CsMnBr3 (P63/mmc): calculated and measured properties

### Curie-Weiss temperature
| source | value | notes |
|---|---|---|
| r²SCAN+U+rVV10 | -105 K | calculated |
| lab | -167 K | hexagonal |